With PBEsol, we obtain for luzonite-type Ga$_{0.75}$In$_{0.25}$As a G$_{VRH}$ of 36.64 GPa, a Young's modulus (Voigt–Reuss–Hill average) of 92.05 GPa, an elastic stiffness constant C$_{11}$ of 96.91 GPa, an elastic stiffness constant C$_{12}$ of 45.99 GPa, an elastic stiffness constant C$_{44}$ of 46.76 GPa and a Poisson's ratio (Voigt–Reuss–Hill average) of 0.256.
In the lab, O3SrTi (perovskite, Pm-3m) shows a shear modulus of 117 GPa (isotropic aggregate). In the lab, unstrained O3SrTi (perovskite, cubic, Pm-3m) shows a Poisson's ratio of 0.226 (298 K, Hill average of single-crystal constants, ultrasonic pulse). With PET-MAD-S 1.6 (machine-learned potential), we obtain for O$_{3}$SrTi (Pm-3m, no. 221) (fixed SrZrO$_{3}$ cell) a G$_{VRH}$ of 70.96 GPa, a Young's modulus (Voigt–Reuss–Hill average) of 163.9 GPa, an elastic stiffness constant C$_{11}$ of 146.9 GPa, an elastic stiffness constant C$_{12}$ of 45.25 GPa, an elastic stiffness constant C$_{44}$ of 88.76 GPa and a Poisson's ratio (Voigt–Reuss–Hill average) of 0.155.
With MACE-MPA-0 (machine-learned potential), we obtain for IrCu3 (Cmmm) a G$_{VRH}$ of 60.08 GPa, a Young's modulus (Voigt–Reuss–Hill average) of 162.1 GPa, a Poisson's ratio (Voigt–Reuss–Hill average) of 0.349, an aggregate compressional wave velocity V$_{P}$ of 4.554 km/s, a polycrystalline transverse sound velocity of 2.193 km/s and an elastic Debye temperature θ$_{D}$ of 314.4 K.
Calculations on Cd2V2O7 (C2/m) with PBE yield a G$_{VRH}$ of 26.31 GPa, a Young's modulus (Voigt–Reuss–Hill average) of 71.32 GPa, a Poisson's ratio (Voigt–Reuss–Hill average) of 0.355, an aggregate compressional wave velocity V$_{P}$ of 5.091 km/s and a polycrystalline transverse sound velocity of 2.412 km/s.
Calculations on L12 Pd$_{3}$Pt with EAM (force field) yield a G$_{VRH}$ of 60.22 GPa, a Young's modulus (Voigt–Reuss–Hill average) of 166.7 GPa, an elastic stiffness constant C$_{11}$ of 289.4 GPa, an elastic stiffness constant C$_{12}$ of 215.3 GPa, an elastic stiffness constant C$_{44}$ of 83.38 GPa and a Poisson's ratio (Voigt–Reuss–Hill average) of 0.384.
With PBEsol, we obtain for NbO$_{6}$Pb$_{2}$Sc (Amm2, no. 38) (fixed Pb$_{2}$InNbO$_{6}$ cell) a G$_{VRH}$ of 33.37 GPa and a Young's modulus (Voigt–Reuss–Hill average) of 87.54 GPa.
With PET-OMat-S (machine-learned potential), we obtain for ClCu$_{2}$N (P3m1, no. 156) a G$_{VRH}$ of 21.00 GPa, a Young's modulus (Voigt–Reuss–Hill average) of 56.38 GPa, an elastic stiffness constant C$_{11}$ of 123.0 GPa, an elastic stiffness constant C$_{12}$ of 73.49 GPa, an elastic stiffness constant C$_{13}$ of 24.03 GPa and an elastic stiffness constant C$_{33}$ of 79.72 GPa.
Calculations on Al$_{4}$SSe$_{2}$Te (P3m1, no. 156) with PET-OMat-S+D3(BJ) (machine-learned potential) yield a G$_{VRH}$ of 17.72 GPa, a Young's modulus (Voigt–Reuss–Hill average) of 44.24 GPa, an elastic stiffness constant C$_{11}$ of 88.83 GPa, an elastic stiffness constant C$_{12}$ of 20.98 GPa, an elastic stiffness constant C$_{13}$ of 10.13 GPa and an elastic stiffness constant C$_{33}$ of 34.25 GPa.
Calculations on MoNNb (P3m1, no. 156) with SevenNet-l3i5 (machine-learned potential) yield a G$_{VRH}$ of 57.45 GPa, a Young's modulus (Voigt–Reuss–Hill average) of 158.4 GPa, an elastic stiffness constant C$_{11}$ of 275.0 GPa, an elastic stiffness constant C$_{12}$ of 143.3 GPa, an elastic stiffness constant C$_{13}$ of 207.9 GPa and an elastic stiffness constant C$_{33}$ of 372.1 GPa.
With MACE-MPA-0 (machine-learned potential), we obtain for ordered GaAs$_{0.5}$Sb$_{0.5}$ (P-4m2, no. 115) (fixed In$_{2}$AsSb cell) a G$_{VRH}$ of 22.46 GPa, a Young's modulus (Voigt–Reuss–Hill average) of 47.85 GPa, an elastic stiffness constant C$_{11}$ of 51.96 GPa, an elastic stiffness constant C$_{12}$ of -1.95 GPa, an elastic stiffness constant C$_{13}$ of 6.72 GPa and an elastic stiffness constant C$_{33}$ of 38.49 GPa.
With PET-OMAD-S (machine-learned potential), we obtain for GaBAs2 (P-4m2) (on the lattice of GaBP2) a G$_{VRH}$ of 53.35 GPa, a Young's modulus (Voigt–Reuss–Hill average) of 144.8 GPa, an elastic stiffness constant C$_{11}$ of 255.5 GPa, an elastic stiffness constant C$_{12}$ of 100.6 GPa, an elastic stiffness constant C$_{13}$ of 141.0 GPa and an elastic stiffness constant C$_{33}$ of 251.4 GPa.
With PBE, we obtain for AgBa$_{2}$IO$_{6}$ (Fm-3m, no. 225) (remark: doubtful) a G$_{VRH}$ of 29.31 GPa, a Young's modulus (Voigt–Reuss–Hill average) of 79.18 GPa, an elastic stiffness constant C$_{11}$ of 116.2 GPa, an elastic stiffness constant C$_{12}$ of 74.31 GPa, an elastic stiffness constant C$_{44}$ of 36.73 GPa and a Poisson's ratio (Voigt–Reuss–Hill average) of 0.350.
Calculations on ordered InTe$_{0.5}$Se$_{0.5}$ (R3m, no. 160) with optB88-vdW yield a G$_{VRH}$ of 14.67 GPa, a Young's modulus (Voigt–Reuss–Hill average) of 37.66 GPa, an elastic stiffness constant C$_{11}$ of 57.33 GPa, an elastic stiffness constant C$_{12}$ of 20.40 GPa, an elastic stiffness constant C$_{13}$ of 16.97 GPa and an elastic stiffness constant C$_{33}$ of 41.83 GPa.
Calculations on SiSn (P-3m1) with PET-OMAD-S (machine-learned potential) yield a G$_{VRH}$ of 21.97 GPa, a Young's modulus (Voigt–Reuss–Hill average) of 57.83 GPa, an elastic stiffness constant C$_{11}$ of 71.24 GPa, an elastic stiffness constant C$_{12}$ of 33.57 GPa, an elastic stiffness constant C$_{13}$ of 39.68 GPa and an elastic stiffness constant C$_{33}$ of 118.6 GPa.
With PET-OMAD-S (machine-learned potential), we obtain for N$_{3}$Ta$_{2}$Zr (P-62m, no. 189) a G$_{VRH}$ of 162.6 GPa, a Young's modulus (Voigt–Reuss–Hill average) of 406.6 GPa, an elastic stiffness constant C$_{11}$ of 446.1 GPa, an elastic stiffness constant C$_{12}$ of 193.1 GPa, an elastic stiffness constant C$_{13}$ of 142.6 GPa and an elastic stiffness constant C$_{33}$ of 605.1 GPa.
With PET-MAD-S 1.6 (machine-learned potential), we obtain for Ge$_{4}$O$_{8}$SiW (P2/m, no. 10) a G$_{VRH}$ of 34.96 GPa and a Young's modulus (Voigt–Reuss–Hill average) of 92.12 GPa.
With rVV10, we obtain for ordered Sn$_{0.5}$Ge$_{0.5}$S (Pmc2$_{1}$, no. 26) (fixed SnGeSe$_{2}$ cell) a G$_{VRH}$ of 10.48 GPa, a Young's modulus (Voigt–Reuss–Hill average) of 24.77 GPa and a Poisson's ratio (Voigt–Reuss–Hill average) of 0.181.
With Stillinger-Weber (force field), we obtain for HgZn7SeTe7 (Pm) a G$_{VRH}$ of 21.84 GPa, a Young's modulus (Voigt–Reuss–Hill average) of 58.11 GPa, a Poisson's ratio (Voigt–Reuss–Hill average) of 0.331, an aggregate compressional wave velocity V$_{P}$ of 3.794 km/s, a polycrystalline transverse sound velocity of 1.908 km/s and an elastic Debye temperature θ$_{D}$ of 209.3 K.
With PBEsol, we obtain for ordered HgS$_{0.5}$Se$_{0.5}$ (R3m, no. 160) (fixed Cd$_{2}$SSe cell) a G$_{VRH}$ of 13.40 GPa, a Young's modulus (Voigt–Reuss–Hill average) of 37.56 GPa, an elastic stiffness constant C$_{11}$ of 86.62 GPa, an elastic stiffness constant C$_{12}$ of 53.52 GPa, an elastic stiffness constant C$_{13}$ of 49.10 GPa and an elastic stiffness constant C$_{33}$ of 93.49 GPa.
Calculations on LiAgCl2 (P4/mmm) with MACE-MPA-0+D3(BJ) (machine-learned potential) yield a G$_{VRH}$ of 12.48 GPa, a Young's modulus (Voigt–Reuss–Hill average) of 33.90 GPa, an elastic stiffness constant C$_{11}$ of 55.60 GPa, an elastic stiffness constant C$_{12}$ of 33.57 GPa, an elastic stiffness constant C$_{13}$ of 29.90 GPa and an elastic stiffness constant C$_{33}$ of 61.80 GPa.
Calculations on K$_{4}$O$_{6}$SbTa (P3, no. 143) with SevenNet-l3i5+D3(BJ) (machine-learned potential) yield a G$_{VRH}$ of 17.17 GPa, a Young's modulus (Voigt–Reuss–Hill average) of 45.44 GPa, an elastic stiffness constant C$_{11}$ of 83.97 GPa, an elastic stiffness constant C$_{12}$ of 37.07 GPa, an elastic stiffness constant C$_{13}$ of 5.99 GPa and an elastic stiffness constant C$_{33}$ of 119.4 GPa.
With EAM (force field), we obtain for Co$_{2}$CuNi (Imm2, no. 44) a G$_{VRH}$ of 67.26 GPa, a Young's modulus (Voigt–Reuss–Hill average) of 177.7 GPa, a Poisson's ratio (Voigt–Reuss–Hill average) of 0.321, an aggregate compressional wave velocity V$_{P}$ of 5.369 km/s, a polycrystalline transverse sound velocity of 2.757 km/s and an elastic Debye temperature θ$_{D}$ of 410.1 K.
With PET-OMat-S (machine-learned potential), we obtain for AsKMg (P6$_{3}$mc, no. 186) a G$_{VRH}$ of 13.48 GPa, a Young's modulus (Voigt–Reuss–Hill average) of 33.97 GPa, an elastic stiffness constant C$_{11}$ of 65.48 GPa, an elastic stiffness constant C$_{12}$ of 25.11 GPa, an elastic stiffness constant C$_{13}$ of 3.61 GPa and an elastic stiffness constant C$_{33}$ of 35.03 GPa.
With PET-OMat-S+D3(BJ) (machine-learned potential), we obtain for Cu2HgSiTe4 (Ama2) a G$_{VRH}$ of 19.12 GPa, a Young's modulus (Voigt–Reuss–Hill average) of 51.33 GPa, a Γ-point frequency of the computational cell's topmost phonon branch of 342.2 cm^-1, a total-energy difference E − E(ordered I-42m) of 31.63 meV atom⁻¹, a Poisson's ratio (Voigt–Reuss–Hill average) of 0.343 and an aggregate compressional wave velocity V$_{P}$ of 3.495 km/s.
With Stillinger-Weber (force field), we obtain for ordered Cd$_{0.5}$Zn$_{0.5}$S (P3m1, no. 156) a G$_{VRH}$ of 38.28 GPa, a Young's modulus (Voigt–Reuss–Hill average) of 98.90 GPa, an elastic stiffness constant C$_{11}$ of 138.4 GPa, an elastic stiffness constant C$_{12}$ of 52.41 GPa, an elastic stiffness constant C$_{13}$ of 48.91 GPa and an elastic stiffness constant C$_{33}$ of 135.2 GPa.
With MACE-MPA-0+D3(BJ) (machine-learned potential), we obtain for ordered Ca$_{0.5}$Ba$_{0.5}$O$_{2}$ (P2$_{1}$/c, no. 14) a G$_{VRH}$ of 29.79 GPa, a Young's modulus (Voigt–Reuss–Hill average) of 80.39 GPa, a Γ-point frequency of the computational cell's topmost phonon branch of 907.9 cm^-1, a Poisson's ratio (Voigt–Reuss–Hill average) of 0.349, an aggregate compressional wave velocity V$_{P}$ of 5.443 km/s and a polycrystalline transverse sound velocity of 2.620 km/s.
Experiment gives NTi (Fm-3m) a shear modulus of 192 GPa (cubic), a Young's modulus of 440 GPa, a C11 of 625 GPa (cubic), a C12 of 165 GPa (cubic), a C44 of 163 GPa (cubic) and a Poisson's ratio of 0.25. Calculations on NTi with PET-MAD-S 1.6 (machine-learned potential) yield a G$_{VRH}$ of 153.8 GPa, a Young's modulus (Voigt–Reuss–Hill average) of 383.4 GPa, an elastic stiffness constant C$_{11}$ of 550.9 GPa, an elastic stiffness constant C$_{12}$ of 103.0 GPa, an elastic stiffness constant C$_{44}$ of 119.0 GPa and a Poisson's ratio (Voigt–Reuss–Hill average) of 0.247.
Calculations on Al$_{2}$CNZr$_{4}$ (P-3m1, no. 164) with PET-OMat-S (machine-learned potential) yield a G$_{VRH}$ of 82.48 GPa, a Young's modulus (Voigt–Reuss–Hill average) of 202.3 GPa, an elastic stiffness constant C$_{11}$ of 232.0 GPa, an elastic stiffness constant C$_{12}$ of 75.11 GPa, an elastic stiffness constant C$_{13}$ of 67.04 GPa and an elastic stiffness constant C$_{33}$ of 227.0 GPa.
Calculations on cubic OZr with MACE-MPA-0 (machine-learned potential) yield a G$_{VRH}$ of 61.01 GPa, a Young's modulus (Voigt–Reuss–Hill average) of 170.6 GPa, an elastic stiffness constant C$_{11}$ of 378.8 GPa, an elastic stiffness constant C$_{12}$ of 230.7 GPa and an elastic stiffness constant C$_{44}$ of 53.58 GPa.
With MACE-MPA-0 (machine-learned potential), we obtain for NbO$_{6}$ScSr$_{2}$ (P4/mmm, no. 123) a G$_{VRH}$ of 84.19 GPa, a Young's modulus (Voigt–Reuss–Hill average) of 212.1 GPa, an elastic stiffness constant C$_{11}$ of 305.9 GPa, an elastic stiffness constant C$_{12}$ of 74.43 GPa, an elastic stiffness constant C$_{13}$ of 74.52 GPa and an elastic stiffness constant C$_{33}$ of 268.2 GPa.
Calculations on WCrO6 (P4/mmm) with PET-OMat-S (machine-learned potential) yield a G$_{VRH}$ of 98.54 GPa, a Young's modulus (Voigt–Reuss–Hill average) of 239.8 GPa, an elastic stiffness constant C$_{11}$ of 441.5 GPa, an elastic stiffness constant C$_{12}$ of 15.34 GPa, an elastic stiffness constant C$_{13}$ of 0.77 GPa and an elastic stiffness constant C$_{33}$ of 361.7 GPa.
Calculations on Co$_{3}$GePtSi$_{3}$ (Pm, no. 6) with MACE-MPA-0 (machine-learned potential) yield a G$_{VRH}$ of 84.43 GPa, a Young's modulus (Voigt–Reuss–Hill average) of 218.8 GPa, a Poisson's ratio (Voigt–Reuss–Hill average) of 0.296, an aggregate compressional wave velocity V$_{P}$ of 5.863 km/s, a polycrystalline transverse sound velocity of 3.157 km/s and an elastic Debye temperature θ$_{D}$ of 446.8 K.